Computed values

At the HSE06 level, InAl2PSb2 (Imm2) shows a Debye temperature from elastic constants of 302.8 K. At the HSE06 level, Lu₄S₅O₃ (Cm) shows a Debye temperature from elastic constants of 271.0 K. According to GAM, CdHgZn₂Se₄ (Pm) has a Debye temperature from elastic constants of 192.0 K. At the MACE-MPA-0 (machine-learned potential) level, Cs2CdPbO4 (P2/m) shows a Debye temperature from elastic constants of 254.9 K. At the r2SCAN level, Cs₂LaBiSe₄ (P2/m) shows a Debye temperature from elastic constants of 187.7 K. According to r2SCAN, MgCuAgTiS4 (I-4) has a Debye temperature from elastic constants of 265.2 K. At the PET-OMAD-S (machine-learned potential) level, Sn₂Si₅GeC₂ (Cm) shows a Debye temperature from elastic constants of 341.7 K. At the EAM (force field) level, CoNi₄Ag₃ (Cmmm) shows a Debye temperature from elastic constants of 270.6 K. At the BEEF-vdW level, Cs2MgSn (Cmcm) shows a Debye temperature from elastic constants of 102.3 K. At the PBEsol level, La2BiTe (R-3m) shows a Debye temperature from elastic constants of 200.8 K. According to PBEsol, IrCo₅Al₆ (Cmmm) has a Debye temperature from elastic constants of 570.2 K. According to PBEsol, Ca₂PtAu (P2₁/m) has a Debye temperature from elastic constants of 203.5 K. According to r2SCAN, NaLiAg₄Cl₆ (Cmmm) has a Debye temperature from elastic constants of 183.5 K. According to PBEsol, BaAuO₂ (R3̄m) has a Debye temperature from elastic constants of 156.9 K. According to PBEsol, Ta₅Mo (Cmmm) has a Debye temperature from elastic constants of 263.0 K. According to r2SCAN, ScPt2Ge (Cmcm) has a Debye temperature from elastic constants of 288.7 K. At the PBEsol level, ZrTiZnGa (I-4m2) shows a Debye temperature from elastic constants of 354.9 K. At the PBEsol level, Sc2ZrIn (I4/mmm) shows a Debye temperature from elastic constants of 316.3 K. At the PBEsol level, TaMo₂MnRu₂ (I4/mmm) shows a Debye temperature from elastic constants of 339.0 K. At the PET-OMat-S (machine-learned potential) level, Mg₄SnTeSe₄ (Cm) shows a Debye temperature from elastic constants of 157.8 K. According to PET-OMat-S (machine-learned potential), Ni₄MnFe₃ (I4/mmm) has a Debye temperature from elastic constants of 446.0 K. According to PBEsol, Cs3Ag3As2 (R-3m) has a Debye temperature from elastic constants of 125.9 K. According to MACE-MPA-0 (machine-learned potential), ZnCuMo₂O₈ (P1̄) has a Debye temperature from elastic constants of 335.5 K. According to r2SCAN, NaZn₂InS₄ (Cm) has a Debye temperature from elastic constants of 226.4 K. At the PBEsol level, CaPdNiAl5 (Imm2) shows a Debye temperature from elastic constants of 436.4 K. According to PET-OMAD-S (machine-learned potential), WMo₃P₆Sb₂ (Cm) has a Debye temperature from elastic constants of 453.6 K. According to HSE06, NaLiMgTe₂ (Cm) has a Debye temperature from elastic constants of 202.5 K. According to PBEsol, Ca₃Ag₂Zn (Cmmm) has a Debye temperature from elastic constants of 214.9 K. At the PET-OMAD-S (machine-learned potential) level, Zn₈AlGa (C2/m) shows a Debye temperature from elastic constants of 195.3 K. At the MACE-MPA-0 (machine-learned potential) level, Mg₂In₆Ga (Immm) shows a Debye temperature from elastic constants of 129.9 K. According to PBEsol, Na₂Li₂IrO₄ (C2/m) has a Debye temperature from elastic constants of 411.2 K. At the r2SCAN level, Y₂Au₂SiGe (Cm) shows a Debye temperature from elastic constants of 267.4 K.